Computed values

- LaRuSi (space group P4/nmm): PET-OMat-S (machine-learned potential) enthalpy of formation -0.8 eV per atom
- MoTa₂VC₃ (space group R3m): SevenNet-0 (machine-learned potential) enthalpy of formation -0.5 eV per atom
- LaLuAg₂Cu₂Zn₆ (space group Imm2): PET-MAD-S 1.6 (machine-learned potential) enthalpy of formation -0.3 eV per atom
- VAl (space group Cmmm): RPA@r²SCAN enthalpy of formation -0.3 eV per atom